amorphous phase of InGaZnO4 (3 K/ps quench), Ga atom (with a share of the trapped electrons; neighbours O at 1.93, 2.02, 2.04 and 2.09 Å; nearest metal In at 2.76 Å; 3.01 Å from the defect) at interstitial H (charge -1; as a hydroxyl; nearest metals Zn at 2.3 Å, Zn at 2.5 Å, In at 2.6 Å, In at 2.6 Å and Ga at 3.0 Å) by LAK ΔSCF on r²SCAN geometries (remark: not checked against measurements; a learned potential made the glass; it may ionize in a larger cell; metals trap two of the electrons, and in HSE06 such forms are almost never as stable as charge +1; without the cell's charged background, about 0.2 eV higher per unit of positive charge) => Ga 2p BE shift vs. mean Ga BE of the defect-free film -0.61 eV
monoclinic gallium oxide, C-for-O substitution, charge 0, on the O site with 3 Ga at 1.84 to 1.94 Å, atom: Ga with 5 O at 1.96 to 2.21 Å and 1 C at 1.97 Å, 2.0 Å from the defect by r²SCAN ΔSCF (remark: such values missed their lab check, which had only other elements) => gallium 2p core-electron binding energy minus its value at the same site in the defect-free lattice -0.48 eV, ΔEB(Ga 2p) relative to the perfect-crystal Ga site average -0.53 eV, initial-state contribution to the Ga 2p core-level shift relative to the same site in the perfect crystal -0.24 eV, core-hole screening component of the gallium 2p XPS chemical shift vs. the same crystallographic site in the defect-free crystal -0.24 eV